Computed values

[HSE] tetragonal CuAlGe2As4 in I-4, wavelength: 193: refractive index at 193 nm on HSE06's bands = 1.69, birefringence at 193 nm on HSE06's bands = 0.007
[HSE] tetragonal tellurium(IV) oxide in P41212, wavelength: 193: refractive index at 193 nm on HSE06's bands = 2.37, birefringence at 193 nm on HSE06's bands = 0.450
[HSE] Nb3O7F in Pmmn, wavelength: 193: refractive index at 193 nm on HSE06's bands = 2.68, birefringence at 193 nm on HSE06's bands = 0.496
[HSE] cubic molybdic anhydride in I23, wavelength: 193: refractive index at 193 nm on HSE06's bands = 1.90, birefringence at 193 nm on HSE06's bands = 0.000
[HSE] monoclinic MgHg5S6 in C2, wavelength: 193: refractive index at 193 nm on HSE06's bands = 2.16, birefringence at 193 nm on HSE06's bands = 0.162